Formula, Space group, Theory, Remark, Result
alpha-Sr2Cu(BO3)2, -, HSE06, -, theoretical band gap Eg 3.76 eV
TaNi2Be, P63/mmc, PBEsol, -, net magnetization 0.00 μ_B/atom
Hf3Sn, P63/mmc, PBEsol, -, cell volume per atom 20.9 Å³/atom
stannite copper cadmium germanium selenide, -, r2SCAN+rVV10, -, formation enthalpy -0.40 eV atom⁻¹
Sr3TeS2, P-3m1, "the study of doping limits (r2SCAN+rVV10, against HSE06's band edges)", -, "p-type Fermi level limit above Ev -0.51 eV; upper limit of the Fermi level under n-type doping, measured down from the CBM -1.34 eV; larger of the n-type and p-type doping limits -0.51 eV"
Ga2Al2Ge4TeSe3, R3m, HSE06, -, theoretical direct band gap 0.91 eV; theoretical E_gap with SO coupling 0.81 eV
MgGa2Te4, Pc, HSE06, -, theoretical band gap Eg 2.09 eV
SiP2O7, P63/m, HSE06, -, theoretical band gap Eg 8.27 eV
SnGe2Si, I-42d, r²SCAN, -, crystallographic density Dx 4.92 g cm⁻³; energy above the lowest-energy combination of other phases 38 meV atom⁻¹; atomisation energy per atom 3.88 eV atom⁻¹
CuIrTe2, R-3m, r2SCAN+rVV10, -, formation enthalpy -0.13 eV atom⁻¹
Ni8In7SnO24, R3, r²SCAN, -, maximum on-site magnetic moment 1.36 μB; saturation magnetization 0.25 T; absolute DOS spin polarization at EF 100 %; magnetic energy difference ΔE = E_other − EFM (lowest-energy other order) 12 meV per magnetic atom
Na2As7Te12, C2/m, r²SCAN, -, net magnetization 0.00 μ_B/atom
PbMgIn4Te4I4, P3m1, HSE06, -, theoretical band gap Eg 1.51 eV
Gd3Al4SiO11N, F222, HSE06, -, theoretical band gap Eg 3.85 eV
NaSr4GdYAl(BO3)6, P1, r²SCAN, the magnetic order is undecided, maximum on-site magnetic moment 6.90 μB; saturation magnetization 0.22 T; magnetic energy difference ΔE = E_other − EFM (lowest-energy other order) 0.0 meV per magnetic atom
LaCdON, R-3m, HSE06, -, theoretical band gap Eg 1.81 eV